Crystal & Symmetry & Case & Theory & Remark & Result \\
\hline
TiAl3 & I4/mmm, no. 139 & vacancy-mediated indium diffusion, occupying the Al lattice site, associated with a missing Al atom & PBEsol on r2SCAN geometries & not checked against measurements; an upper bound; activation energies built on it missed their lab check & in-plane migration barrier, (001) plane 0.77 eV; upper bound on the migration barrier for three-dimensional diffusion 1.35 eV; peak energy of the highest impurity–vacancy exchange step, measured from the most strongly bound impurity–vacancy pair 0.63 eV \\
InGaZnO4 & P2/m, no. 10 & Au_i diffusion, with its cations ordered, path: the lowest for long-range travel along one line, charge +1 & GGA-PBEsol & depends on the cell's size; not checked against measurements & barrier height for migration 0.84 eV \\
W2N & I41/amd & Al migration by the interstitial mechanism & r²SCAN & not checked against measurements; the host's order may not be its lowest; the ideal crystal is unstable in this method; a lower, wholly distorted structure isn't counted & barrier to long-range 3D migration 1.34 eV; formation energy of the highest transition state for Al migration, referenced to bulk Al 7.68 eV; true interstitial energy above the ground-state configuration on a host lattice site 0.48 eV; migration barrier for purely interstitial diffusion, without occupying a host lattice site 0.86 eV \\
the Si adatom on Ca/Si-terminated R-3m CaSi2(10-11) & - & ideal cut, lowest-energy termination & GGA-PBEsol & the same calculation in r2SCAN missed its lab check on pure metals' adatoms; a lower path may exist; may include the magnetism of the slab's underside; uses lower magnetic states in which it wasn't relaxed; this ideal face wouldn't be stable in equilibrium & migration energy perpendicular to [010] 2.24 eV \\
Al2Ti & Cmmm & Al vacancy, with the a axis shorter than b & r²SCAN & this method missed its lab check on diffusion in compounds & migration energy along a 1.11 eV; total activation enthalpy of diffusion along [100], ΔH_f + ΔH_m, at stoichiometry and 300 °C 2.91 eV; E_m along b 1.71 eV; E_f + E_m for diffusion along [010], stoichiometric crystal at 300 °C 3.51 eV; migration barrier along c 1.11 eV; activation enthalpy for diffusion parallel to c, ΔH_f + ΔH_m, at stoichiometry and 300 °C 2.91 eV \\
HfSiO4 & I41/amd, no. 141 & As_i diffusion, path: the lowest for long-range travel along one line, charge -1 & HSE & not checked against measurements & barrier height for migration 0.76 eV \\
silicon vacancy defect at the (10-11)-oriented surface of Fe2P-type Pd2Si terminated by palladium atoms & - & lowest-energy termination, no surface reconstruction & r²SCAN & this method missed its lab check on pure metals' adatoms; a lower path may exist; a lower form of the defect may exist; the crystal distorts easily, so it may depend on the cell & migration barrier parallel to [010] 1.43 eV; total activation energy of diffusion (E_form + E_mig) in the [010] direction, stoichiometric crystal at 300 °C 1.97 eV; migration energy perpendicular to [010] 1.58 eV; activation energy for diffusion perpendicular to [010] (formation + migration), stoichiometric crystal at 300 °C 2.12 eV \\
diffusion of the Al self-interstitial along the Σ3 (112)[1-10] symmetric tilt grain boundary in CsCl-type RuAl & - & - & RPBE & not checked against measurements & E_m along [1-10] 0.41 eV; E_m along [11-1] 0.80 eV \\
diffusion of the Cu self-interstitial along the coincidence interface of Al-terminated θ-CuAl2(001) with TiN(001) & - & coincidence-site match of 1:4 surface cells, θ = 0°, TiN strain 0.3%, 0.3% & RPBE & the same calculation in r2SCAN missed its lab check; an idealized interface & E_m along [010] 1.47 eV; E_m along [-100] 1.47 eV; lowest-direction migration energy relative to bulk 0.87 eV; migration barrier in the easiest direction minus the bulk's, plus the segregation energy -0.45 eV \\
TiN & Fm-3m, no. 225 & vacancy-mediated tungsten diffusion, occupying the Ti lattice site, associated with a missing Ti atom & RPBE on r2SCAN geometries & not checked against measurements; activation energies built on it missed their lab check & barrier to long-range 3D migration 4.09 eV; peak energy of the highest impurity–vacancy exchange step, measured from the most strongly bound impurity–vacancy pair 4.09 eV \\
CuAl & C2/m, no. 12 & aluminum-on-copper-site plus copper monovacancy pair, β = 125° & RPBE & the same calculation in r2SCAN missed its lab check on diffusion in compounds; a lower path may exist; the path runs obliquely to this direction & migration barrier along c 1.23 eV; activation enthalpy for diffusion parallel to c, ΔH_f + ΔH_m, at stoichiometry and 300 °C 1.90 eV; c-direction migration barrier E_m (reference: lowest metastable intermediate on the path) 1.16 eV \\
Ta4N3 & I4/mmm, no. 139 & Mo_i diffusion, atomically ordered alloy & HSE06 on r2SCAN geometries & not checked against measurements; a lower path may be missing; a hybrid on so coarse a k-mesh is unreliable in a metal & barrier to long-range 3D migration 2.62 eV \\
atomic Si(ads) on the Si-terminated (211) plane of CuAl2-type Ta2Si & - & outermost atoms shifted to the lowest-energy configuration found without enlarging the as-cut cell & r²SCAN & this method missed its lab check on pure metals' adatoms; a lower path may exist; this form of the face wouldn't be stable in equilibrium & migration energy perpendicular to [-111] 1.80 eV \\
Al3Sc & Pm-3m, no. 221 & vacancy-mediated indium diffusion, occupying the Al lattice site, associated with a missing Al atom & r²SCAN & not checked against measurements; activation energies built on it missed their lab check & barrier to long-range 3D migration 1.14 eV; peak energy of the highest impurity–vacancy exchange step, measured from the most strongly bound impurity–vacancy pair 0.88 eV \\
ferroelectric orthorhombic HfO2 & - & vacancy-mediated tungsten diffusion on the hafnium sublattice, path: the lowest for long-range travel along one line, charge -2 & HSE & not checked against measurements & barrier height for migration 2.98 eV \\
HfN & Fm-3m, no. 225 & Ag_i diffusion & RPBE on r2SCAN geometries & not checked against measurements & barrier to long-range 3D migration 1.91 eV; formation energy of the highest transition state for Ag migration, referenced to bulk Ag 12.27 eV; true interstitial energy above the ground-state configuration on a host lattice site 1.50 eV; migration barrier for purely interstitial diffusion, without occupying a host lattice site 0.42 eV \\
Ti & P63/mmc, no. 194 & vacancy-mediated copper diffusion, occupying the Ti lattice site, associated with a missing Ti atom & r²SCAN & not checked against measurements & in-plane migration barrier, (001) plane 0.96 eV; upper bound on the migration barrier for three-dimensional diffusion 1.16 eV; peak energy of the highest impurity–vacancy exchange step, measured from the most strongly bound impurity–vacancy pair 0.96 eV; solute–vacancy binding energy (positive = attractive) 0.13 eV \\
rhombohedral LaAlO3 & R-3c, no. 167 & Cu_i diffusion, path: the lowest for long-range travel, charge +1 & HSE & an unconfirmed saddle; not checked against measurements & barrier height for migration 1.19 eV \\
Rh vacancy on Si-terminated B20 RhSi(110) & - & lowest-energy termination, no surface reconstruction & GGA-PBEsol & the same calculation in r2SCAN missed its lab check on pure metals' adatoms; a lower path may exist & migration barrier parallel to [001] 2.37 eV; total activation energy of diffusion (E_form + E_mig) in the [001] direction, stoichiometric crystal at 300 °C 3.17 eV; migration energy perpendicular to [001] 2.39 eV; activation energy for diffusion perpendicular to [001] (formation + migration), stoichiometric crystal at 300 °C 3.19 eV \\
Ni vacancy on Ni/Si-terminated δ-Ni2Si(101) & - & lowest-energy termination, no surface reconstruction & GGA-PBEsol & the same calculation in r2SCAN missed its lab check on pure metals' adatoms & migration barrier parallel to [010] 0.73 eV; total activation energy of diffusion (E_form + E_mig) in the [010] direction, stoichiometric crystal at 300 °C 1.11 eV; migration energy perpendicular to [010] 1.75 eV; activation energy for diffusion perpendicular to [010] (formation + migration), stoichiometric crystal at 300 °C 2.13 eV \\
Nb4N3 & I4/mmm, no. 139 & vacancy-mediated aluminum diffusion, occupying the Nb lattice site, associated with a missing Nb atom & HSE06 on r2SCAN geometries & not checked against measurements; a hybrid on so coarse a k-mesh is unreliable in a metal; activation energies built on it missed their lab check & in-plane migration barrier, (001) plane 3.86 eV \\
diffusion of the Si vacancy along the coincidence interface of tetragonal MoSi2(110) with N-terminated WC-type TaN(0001) & - & coincidence-site match of 4:9 surface cells, θ = 0.1°, TaN strain 2.8%, 2.5% & r²SCAN & this method missed its lab check; an idealized interface & E_m along [-111] 1.44 eV; in-plane diffusion barrier ⊥ [-111] 1.44 eV; lowest-direction migration energy relative to bulk 0.87 eV; migration barrier in the easiest direction minus the bulk's, plus the segregation energy -0.77 eV \\
diffusion of the Al interstitial or interstitialcy in bulk diamond-cubic Si & - & with charge +1 & r²SCAN & not checked against measurements; no finite-size charge correction; not relaxed in its magnetic state & migration energy (E_m) 1.21 eV \\
alpha-Al2O3 & R-3c, no. 167 & vacancy-mediated hafnium diffusion on the aluminum sublattice, path: the lowest for long-range travel within one plane, charge -2 & GGA-PBEsol & not checked against measurements & barrier height for migration 2.41 eV; migration volume (positive if pressure raises the barrier) 4.3 Å³; strain derivative of the migration barrier for biaxial strain in the (001) plane (tensile positive) -214 meV/%; smallest signed change in migration barrier per unit tensile strain over all orientations, uniaxial stress along [100] -165 meV/%; (∂E_m/∂ε)_max over orientations, uniaxial stress along [100], tension positive 16 meV/% \\
diffusion of the Al self-interstitial in bulk CoAl & - & - & GGA-PBEsol & the same calculation in r2SCAN missed its lab check; the defect's lowest form includes an antisite, and might come apart; a path might leave an antisite behind; not relaxed in its magnetic state & migration energy (E_m) 0.70 eV \\
cuprite Cu2O & - & Na_i diffusion, path: the lowest for long-range travel, charge +1 & r²SCAN & not checked against measurements & barrier height for migration 0.16 eV; migration volume (positive if pressure raises the barrier) -1.1 Å³; dE_m/dε for in-plane biaxial strain, (001) plane (ε > 0 in tension, min. over orientations) -32 meV/%; rate of change of the diffusion barrier with equibiaxial tensile strain in the (001) plane, highest value over orientations 71 meV/%; smallest signed change in migration barrier per unit tensile strain over all orientations, uniaxial stress along [110] -31 meV/%; (∂E_m/∂ε)_max over orientations, uniaxial stress along [110], tension positive 24 meV/% \\
diffusion of the N self-interstitial in bulk WC-type TaN & - & - & RPBE & not checked against measurements & migration energy (E_m) 2.42 eV \\
TiSi2 & Fddd, no. 70 & Mn_i diffusion, lattice parameters a < b < c & PBEsol on r2SCAN geometries & not checked against measurements & barrier to long-range 3D migration 0.84 eV; formation energy of the highest transition state for Mn migration, referenced to bulk Mn 2.93 eV \\
diffusion of the Si vacancy along the (103)[010] symmetric tilt grain boundary in C11b MoSi2 & - & - & RPBE & not checked against measurements & E_m along [010] 0.98 eV; E_m along [-301] 1.61 eV; lowest-direction migration energy relative to bulk 0.45 eV; migration barrier in the easiest direction minus the bulk's, plus the segregation energy -1.33 eV \\
diffusion of the Al vacancy along the Σ9 (221)[1-10] symmetric tilt grain boundary in CsCl-type NiAl & - & - & RPBE & not checked against measurements & E_m along [1-10] 1.23 eV; E_m along [11-4] 1.47 eV; lowest-direction migration energy relative to bulk -0.41 eV; migration barrier in the easiest direction minus the bulk's, plus the segregation energy -0.68 eV \\
fcc Rh & - & vacancy-mediated tin diffusion on the rhodium sublattice, path: the lowest for long-range travel & GGA-PBEsol & - & barrier height for migration 2.19 eV \\
Ru2Si & Pnma, no. 62 & point defect V_Ru & GGA-PBEsol & the same calculation in r2SCAN missed its lab check on diffusion in compounds & migration energy along a 1.96 eV; total activation enthalpy of diffusion along [100], ΔH_f + ΔH_m, at stoichiometry and 300 °C 3.61 eV; E_m along b 1.61 eV; E_f + E_m for diffusion along [010], stoichiometric crystal at 300 °C 3.26 eV; migration barrier along c 2.01 eV; activation enthalpy for diffusion parallel to c, ΔH_f + ΔH_m, at stoichiometry and 300 °C 3.66 eV \\